r2SCAN gives the Mössbauer hyperfine parameters of 119Sn in tetragonal TiNi15Sn4 (P4/mmm) an average Mössbauer isomer shift (IS) referenced to CaSnO3 or SnO2 of 1.40 mm/s. r2SCAN predicts that the Mössbauer hyperfine parameters of 119Sn in monoclinic Y2RuSn2 (C2/m) has an average Mössbauer isomer shift (IS) referenced to CaSnO3 or SnO2 of 1.77 mm/s. r2SCAN gives the 119Sn Mössbauer spectrum of ScZr4Pt5Sn5 (R3m) an average Mössbauer isomer shift (IS) referenced to CaSnO3 or SnO2 of 1.51 mm/s. r2SCAN predicts that the Mössbauer hyperfine parameters of 119Sn in triclinic In4Sn3O12 (P-1) has an average Mössbauer isomer shift (IS) referenced to CaSnO3 or SnO2 of 0.16 mm/s. r2SCAN gives the Mössbauer hyperfine parameters of 119Sn in monoclinic Ca2Pt2InSn3 (Cm) an average Mössbauer isomer shift (IS) referenced to CaSnO3 or SnO2 of 1.90 mm/s. r2SCAN predicts that the Mössbauer hyperfine parameters of 119Sn in tetragonal Ca2Ni4ZnSn3 (P-4m2) has an average Mössbauer isomer shift (IS) referenced to CaSnO3 or SnO2 of 1.74 mm/s. r2SCAN gives the Mössbauer hyperfine parameters of 119Sn in orthorhombic Ba2ZnSn3 (Pmm2) an average Mössbauer isomer shift (IS) referenced to CaSnO3 or SnO2 of 1.97 mm/s. r2SCAN+rVV10 gives the Mössbauer hyperfine parameters of 119Sn in orthorhombic SrSn2Se4 (I222) an average Mössbauer isomer shift (IS) referenced to CaSnO3 or SnO2 of 2.70 mm/s. r2SCAN predicts that the 119Sn Mössbauer spectrum of BaSn3 (R-3m) has an average Mössbauer isomer shift (IS) referenced to CaSnO3 or SnO2 of 2.52 mm/s. r2SCAN+rVV10 gives the Mössbauer hyperfine parameters of 119Sn in orthorhombic LaSn2Bi3 (Pmc21) an average Mössbauer isomer shift (IS) referenced to CaSnO3 or SnO2 of 2.50 mm/s. r2SCAN predicts that the Mössbauer hyperfine parameters of 119Sn in tetragonal Ba2Pd4Sn3Sb (P-4m2) has an average Mössbauer isomer shift (IS) referenced to CaSnO3 or SnO2 of 2.01 mm/s. r2SCAN gives the 119Sn Mössbauer spectrum of YCuSn3 (Pbcm) an average Mössbauer isomer shift (IS) referenced to CaSnO3 or SnO2 of 2.23 mm/s. r2SCAN gives the Mössbauer hyperfine parameters of 119Sn in monoclinic InSn4Bi (C2/m) an average Mössbauer isomer shift (IS) referenced to CaSnO3 or SnO2 of 2.91 mm/s. r2SCAN gives the Mössbauer hyperfine parameters of 119Sn in tetragonal Sr2Rh4CuSn3 (P-4m2) an average Mössbauer isomer shift (IS) referenced to CaSnO3 or SnO2 of 1.74 mm/s. r2SCAN predicts that the Mössbauer hyperfine parameters of 119Sn in hexagonal Ca3PtSn5 (P-62m) has an average Mössbauer isomer shift (IS) referenced to CaSnO3 or SnO2 of 2.21 mm/s. r2SCAN predicts that the Mössbauer hyperfine parameters of 119Sn in rhombohedral AuGaSn2 (R3m) has an average Mössbauer isomer shift (IS) referenced to CaSnO3 or SnO2 of 2.42 mm/s. r2SCAN gives the 119Sn Mössbauer spectrum of La2Ir4AlSn3 (P-4m2) an average Mössbauer isomer shift (IS) referenced to CaSnO3 or SnO2 of 1.50 mm/s. r2SCAN predicts that the 119Sn Mössbauer spectrum of BaRu4Sn6 (I-42m) has an average Mössbauer isomer shift (IS) referenced to CaSnO3 or SnO2 of 1.98 mm/s. r2SCAN+rVV10 predicts that the Mössbauer hyperfine parameters of 119Sn in orthorhombic Sn2(BF4)F3 (Pnma) has an average Mössbauer isomer shift (IS) referenced to CaSnO3 or SnO2 of 3.65 mm/s. r2SCAN predicts that the Mössbauer hyperfine parameters of 119Sn in orthorhombic La2Zn2Sn3 (Cmcm) has an average Mössbauer isomer shift (IS) referenced to CaSnO3 or SnO2 of 1.97 mm/s. r2SCAN gives the 119Sn Mössbauer spectrum of Rh4Sn3Sb (Pm) an average Mössbauer isomer shift (IS) referenced to CaSnO3 or SnO2 of 1.74 mm/s. r2SCAN gives the Mössbauer hyperfine parameters of 119Sn in orthorhombic La2Mg3Sn4 (Cmce) an average Mössbauer isomer shift (IS) referenced to CaSnO3 or SnO2 of 2.08 mm/s. r2SCAN gives the Mössbauer hyperfine parameters of 119Sn in orthorhombic La7Sn3C2 (Cmmm) an average Mössbauer isomer shift (IS) referenced to CaSnO3 or SnO2 of 1.88 mm/s. r2SCAN predicts that the Mössbauer hyperfine parameters of 119Sn in tetragonal La2Rh4Sn3Bi (P-4m2) has an average Mössbauer isomer shift (IS) referenced to CaSnO3 or SnO2 of 1.70 mm/s. r2SCAN+rVV10 gives the Mössbauer hyperfine parameters of 119Sn in rhombohedral InSn4As5 (R3m) an average Mössbauer isomer shift (IS) referenced to CaSnO3 or SnO2 of 2.35 mm/s. r2SCAN predicts that the Mössbauer hyperfine parameters of 119Sn in rhombohedral NiTi3Sn2(PO4)6 (R3) has an average Mössbauer isomer shift (IS) referenced to CaSnO3 or SnO2 of 3.74 mm/s. r2SCAN predicts that the Mössbauer hyperfine parameters of 119Sn in orthorhombic Ba3Au2Sn3 (Cmcm) has an average Mössbauer isomer shift (IS) referenced to CaSnO3 or SnO2 of 2.02 mm/s. r2SCAN predicts that the Mössbauer hyperfine parameters of 119Sn in tetragonal BaPdSn3 (I4mm) has an average Mössbauer isomer shift (IS) referenced to CaSnO3 or SnO2 of 2.23 mm/s. r2SCAN+rVV10 gives the 119Sn Mössbauer spectrum of AgMgSn2Te4 (P2/m) an average Mössbauer isomer shift (IS) referenced to CaSnO3 or SnO2 of 3.23 mm/s. r2SCAN predicts that the 119Sn Mössbauer spectrum of Ca4AgSn3 (P4/mmm) has an average Mössbauer isomer shift (IS) referenced to CaSnO3 or SnO2 of 2.20 mm/s. r2SCAN predicts that the 119Sn Mössbauer spectrum of YNbPt2Sn2 (Pmn21) has an average Mössbauer isomer shift (IS) referenced to CaSnO3 or SnO2 of 1.56 mm/s. r2SCAN+rVV10 gives the Mössbauer hyperfine parameters of 119Sn in triclinic SnF3 (P-1) an average Mössbauer isomer shift (IS) referenced to CaSnO3 or SnO2 of 1.77 mm/s.